V₃Hf₄Ga (space group No. 47) | rVV10 (remark: doubtful) | K_MCA (> 0 for an easy axis): -0.493 MJ/m³ | atomic orbital magnetic moment (most magnetic element): -0.153 μ_B | Hill-averaged Poisson ratio: 0.332 | isotropic aggregate VP: 4.028 km/s | vt (polycrystal): 2.022 km/s | ΘD (elastic): 255.3 K
Rh₂CoPb (space group No. 139) | LDA | K_MCA (> 0 for an easy axis): -0.929 MJ/m³ | atomic orbital magnetic moment (most magnetic element): 0.145 μ_B | Hill-averaged Poisson ratio: 0.363 | isotropic aggregate VP: 4.678 km/s | vt (polycrystal): 2.170 km/s | ΘD (elastic): 298.4 K
RbMnS₂ (space group No. 119) | PBEsol (remark: not the ground state) | K_MCA (> 0 for an easy axis): 0.138 MJ/m³ | atomic orbital magnetic moment (most magnetic element): 0.002 μ_B | Hill-averaged Poisson ratio: 0.291 | isotropic aggregate VP: 4.092 km/s | vt (polycrystal): 2.220 km/s | ΘD (elastic): 257.6 K
Co5Pt4Ni (space group Pmmm) | LDA | K_MCA (> 0 for an easy axis): -0.483 MJ/m³ | atomic orbital magnetic moment (most magnetic element): 0.065 μ_B | Hill-averaged Poisson ratio: 0.291 | isotropic aggregate VP: 5.365 km/s | vt (polycrystal): 2.912 km/s | ΘD (elastic): 421.2 K